{"compound": "ScCo6AsP3", "space_group": "P-6m2", "method": "MACE-MPA-0 (machine-learned potential)", "softest optical mode frequency at q = 0 (negative if unstable) [cm-1]": 78.12}
{"compound": "CoMo2NiSi8", "space_group": "P2/m", "method": "PET-OMat-S (machine-learned potential)", "softest optical mode frequency at q = 0 (negative if unstable) [cm-1]": -67.54}
{"compound": "AlBNP", "space_group": "P-6m2", "system": "shear strain of +3% between the [1-100] and [11-20] directions", "method": "PET-MAD-S 1.6+D3(BJ) (machine-learned potential)", "softest optical mode frequency at q = 0 (negative if unstable) [cm-1]": 47.33}
{"compound": "SnSe2 (tin(IV) selenide)", "space_group": "I-42d", "system": "at the lattice parameters of GeSe2", "method": "MACE-MPA-0 (machine-learned potential)", "softest optical mode frequency at q = 0 (negative if unstable) [cm-1]": 46.51}